{"compound": "Si2H6 adsorbed on Si(110), with one H on each top Si atom", "system": "coverage 0.80 per nm², intact", "method": "RPBE-D3//r2SCAN+rVV10", "remark": "not checked against measurements", "energy of adsorption, negative when adsorption is favorable [eV]": -0.24}
{"compound": "gas-phase protolysis Ru(EtCp)2 + CH3OH → Ru(CH3O)(EtCp) + EtCpH", "system": "EtCpH: 1-ethylcyclopentadiene", "method": "PBE0-D3(BJ)//ωB97X-D3(BJ)", "remark": "the same calculation in ωB97M-V missed its lab check on transition metals' reaction enthalpies", "298 K reaction enthalpy [kJ/mol]": 255.1}